A (111) slab of CdO in Pm3̄n, No. 223 (3.6 Å film) was studied in HSE06, where its ⟨dNN⟩ equals 2.032 Å, its height difference between the highest and lowest nuclei in the film equals 1.808 Å and its shortest interatomic contact equals 2.032 Å.
Within HSE06, the (110) surface of Fr2NaAlCl6 in Fm-3m (7.3 Å film) is found to have a ⟨dNN⟩ of 2.613 Å, a height difference between the highest and lowest nuclei in the film of 6.775 Å and a shortest interatomic contact of 2.223 Å.
Within r2SCAN, the (11-20) surface of KCdSbCl6 in P312 (13.7 Å film) is found to have a ⟨dNN⟩ of 2.573 Å, a height difference between the highest and lowest nuclei in the film of 12.64 Å and a shortest interatomic contact of 2.391 Å.
A (110) slab of Mg₅AgIn₄ in P4/mmm, No. 123 (6.9 Å film) was studied in r2SCAN, where its ⟨dNN⟩ equals 3.021 Å, its height difference between the highest and lowest nuclei in the film equals 4.990 Å and its shortest interatomic contact equals 2.765 Å.
The (001) surface of ScZrTe in P4/nmm (7.9 Å film) was studied in r2SCAN, where its ⟨dNN⟩ equals 2.917 Å, its height difference between the highest and lowest nuclei in the film equals 5.050 Å and its shortest interatomic contact equals 2.914 Å.
Within r2SCAN, a (110) slab of ZrPdAg in I4mm, No. 107 (12.3 Å film) is found to have a ⟨dNN⟩ of 2.763 Å, a height difference between the highest and lowest nuclei in the film of 9.942 Å and a shortest interatomic contact of 2.671 Å.
A (100) slab of Zr₂WGe₂ in P4/mbm, No. 127 (6.8 Å film) was studied in r2SCAN, where its ⟨dNN⟩ equals 2.689 Å, its height difference between the highest and lowest nuclei in the film equals 5.660 Å and its shortest interatomic contact equals 2.644 Å.
A (010) slab of RbCl₂F in Cm, No. 8 (9.2 Å film) was studied in r2SCAN, where its ⟨dNN⟩ equals 2.224 Å, its height difference between the highest and lowest nuclei in the film equals 7.701 Å and its shortest interatomic contact equals 2.007 Å.
A (101) slab of LaPd₄Sn₂ in I4/mcm, No. 140 (5.8 Å film) was studied in r2SCAN, where its ⟨dNN⟩ equals 2.693 Å, its height difference between the highest and lowest nuclei in the film equals 4.974 Å and its shortest interatomic contact equals 2.626 Å.
A (110) slab of HfPdNi in I4mm, No. 107 (9.3 Å film) was studied in r2SCAN, where its ⟨dNN⟩ equals 2.562 Å, its height difference between the highest and lowest nuclei in the film equals 6.923 Å and its shortest interatomic contact equals 2.517 Å.
A (100) slab of RuCoNi in C2/m, No. 12 (5.2 Å film) was studied in r2SCAN, where its ⟨dNN⟩ equals 2.525 Å, its height difference between the highest and lowest nuclei in the film equals 3.458 Å and its shortest interatomic contact equals 2.520 Å.
Within r2SCAN, a (100) slab of In₃Al₂P₅ in C2, No. 5 (13.5 Å film) is found to have a ⟨dNN⟩ of 2.419 Å, a height difference between the highest and lowest nuclei in the film of 12.73 Å and a shortest interatomic contact of 2.277 Å.
A (100) slab of Fe₃Al in I4/mmm, No. 139 (6.0 Å film) was studied in PBEsol, where its ⟨dNN⟩ equals 2.407 Å, its height difference between the highest and lowest nuclei in the film equals 4.206 Å and its shortest interatomic contact equals 2.359 Å.
Within r2SCAN, a (112̄0) slab of HfTaNb₂C₄ in R3m, No. 160 (6.3 Å film) is found to have a ⟨dNN⟩ of 2.113 Å, a height difference between the highest and lowest nuclei in the film of 4.768 Å and a shortest interatomic contact of 2.056 Å.
Within r2SCAN, a (110) slab of Hf₅Ru₄Co in P4/mmm, No. 123 (6.8 Å film) is found to have a ⟨dNN⟩ of 2.709 Å, a height difference between the highest and lowest nuclei in the film of 4.566 Å and a shortest interatomic contact of 2.553 Å.
A (110) slab of Sr₄Mg₃Ag in P4/mmm, No. 123 (5.7 Å film) was studied in r2SCAN, where its ⟨dNN⟩ equals 3.329 Å, its height difference between the highest and lowest nuclei in the film equals 4.333 Å and its shortest interatomic contact equals 3.182 Å.
A (110) slab of In₂MnZr₂Se₆ in C2/m, No. 12 (10.9 Å film) was studied in r2SCAN, where its ⟨dNN⟩ equals 2.638 Å, its height difference between the highest and lowest nuclei in the film equals 10.71 Å and its shortest interatomic contact equals 2.531 Å.
Within PBEsol, a (10-10) film of NaSrBi (about 7 Å thick (on the ordered crystal's own axes), with Ba for the outermost Sr) is found to have a ⟨dNN⟩ of 3.194 Å, a distance between the outermost atomic planes of 6.074 Å and a substituent–host nearest-neighbor distance in the film of 3.294 Å.
Within r2SCAN, a (112̄0) slab of InGeTe₂ in R3̄m, No. 166 (4.3 Å film) is found to have a ⟨dNN⟩ of 2.790 Å, a height difference between the highest and lowest nuclei in the film of 2.523 Å and a shortest interatomic contact of 2.725 Å.
Within HSE06, a (111) slab of K₂NiF₆ in Fm3̄m, No. 225 (14.0 Å film) is found to have a ⟨dNN⟩ of 2.013 Å, a height difference between the highest and lowest nuclei in the film of 11.53 Å and a shortest interatomic contact of 1.764 Å.
A (100) slab of CaInClBr₂ in Cmcm, No. 63 (8.5 Å film) was studied in HSE06, where its ⟨dNN⟩ equals 2.805 Å, its height difference between the highest and lowest nuclei in the film equals 7.203 Å and its shortest interatomic contact equals 2.738 Å.
A sheet of 1T-TaS2 in P-3m1 (2 layers) was studied in r²SCAN+D3(BJ), where its ⟨dNN⟩ equals 2.466 Å, its distance between the outermost atomic planes equals 8.989 Å and its mean layer spacing equals 5.953 Å.
A (100) slab of Ca₂AlF₈ in C2/m, No. 12 (4.4 Å film) was studied in r2SCAN, where its ⟨dNN⟩ equals 1.963 Å, its height difference between the highest and lowest nuclei in the film equals 2.474 Å and its shortest interatomic contact equals 1.792 Å.
Within r2SCAN, the (10-10) surface of Cu4Al in P-3m1 (9.1 Å film) is found to have a ⟨dNN⟩ of 2.478 Å, a height difference between the highest and lowest nuclei in the film of 7.653 Å and a shortest interatomic contact of 2.452 Å.